Crystal  Symmetry  Functional  Result
CaAu2In  P63/mmc  DFT-r2SCAN  real part of the relative permittivity at 633 nm -12; imaginary permittivity ε″ at 633 nm 8.2
mullite-type Al$_{2}$Fe$_{2}$Bi$_{2}$O$_{9}$  -  r2SCAN+U  bulk modulus K 108 GPa
BiLa$_{5}$Se$_{4}$  Immm, orthorhombic  r2SCAN+rVV10  ⟨q$_{Bader}$⟩(La) 1.54 e; ⟨q$_{Bader}$⟩(Bi) -1.61 e; ⟨q$_{Bader}$⟩(Se) -1.52 e
Zn$_{2}$La$_{5}$O$_{2}$  Ima2, orthorhombic  r2SCAN+rVV10  lanthanum 5d occupation number per atom 2.1; centre of gravity of the occupied La 5d states with respect to the Fermi energy -1.85 eV; lanthanum 4f occupation number per atom 0.2; centre of gravity of the occupied La 4f states with respect to the Fermi energy -2.48 eV; zinc 3d occupation number per atom 9.9; centre of gravity of the occupied Zn 3d states with respect to the Fermi energy -7.18 eV
MoPt2Ge2Si  Pmc21  DFT-r2SCAN  V$_{zz}$(Mo) -2.63 ×10²¹ V/m²; EFG asymmetry parameter η at the Mo site 0.73; magnitude of the Mo quadrupole coupling constant 1.40 MHz; max. NQR freq. (Mo) 0.388 MHz; V$_{zz}$(Si) -3.63 ×10²¹ V/m²; EFG asymmetry parameter η at the Si site 0.73
Al$_{8}$NbY$_{3}$  R3m, rhombohedral  DFT-r2SCAN  ε$_{2}$^inter(0.5 eV) 56; ε$_{2}$^inter(0.75 eV) 46; ε$_{2}$^inter(1 eV) 32; ε$_{2}$^inter(1.25 eV) 33; ε$_{2}$^inter(1.5 eV) 35; ε$_{2}$^inter(2 eV) 30
monoclinic NbYbO$_{4}$  -  DFT-r2SCAN  net spin moment 0.2 μB/atom
CdMgTeSe  Cc, monoclinic  r2SCAN+rVV10  band-gap shift per unit pressure 75.1 meV/GPa; calculated bandgap volume deformation potential α$_{V}$ -3.44 eV; calculated rate of change of the minimum vertical gap with the natural logarithm of volume -3.44 eV; bulk modulus 45.8 GPa
Zn$_{5}$Y$_{4}$Si$_{6}$  Cmc2$_{1}$, orthorhombic  DFT-r2SCAN  atomic volume 19 A^3/atom
Nb2Se3  P21/m  DFT-r2SCAN  bulk modulus K 71 GPa
GaRu$_{2}$Y$_{2}$  Immm, orthorhombic  DFT-r2SCAN  average imaginary part of the interband relative permittivity (800–2500 nm) 35
In$_{2}$Pd$_{6}$As  P-62m, hexagonal  DFT-r2SCAN  average volume of palladium atoms by Bader partitioning 17.3 Å3; average volume of indium atoms by Bader partitioning 15.5 Å3; average volume of arsenic atoms by Bader partitioning 13.7 Å3
Tl$_{2}$CS$_{3}$  C2/c, monoclinic  r2SCAN+rVV10  average volume of thallium atoms by Bader partitioning 28.5 Å3; average volume of carbon atoms by Bader partitioning 10.1 Å3; average volume of sulfur atoms by Bader partitioning 25.0 Å3
In$_{4}$Zn  I4/m, tetragonal  DFT-r2SCAN  closest Zn–In contact distance 3.15 angstrom
alpha-MnTe  P6$_{3}$/mmc, hexagonal  DFT-r2SCAN  V$_{zz}$(Mn) -0.39 ×10²¹ V/m²; EFG asymmetry parameter η at the Mn site 0.00; magnitude of the Mn quadrupole coupling constant 3.09 MHz; max. NQR freq. (Mn) 0.927 MHz; V$_{zz}$(Te) -4.17 ×10²¹ V/m²; EFG asymmetry parameter η at the Te site 0.00
Pt$_{2}$Ca$_{3}$Ge$_{3}$  Cmcm, orthorhombic  DFT-r2SCAN  ε$_{2}$^inter(3 eV) 12; ε$_{2}$^inter(5 eV) 6.5